r²SCAN run on Pb7Ge5O16 (Pm) finished: ΔE_mix vs. P42/mbc Pb3O4 and P42/mbc Ge3O4 = 170.0 meV/atom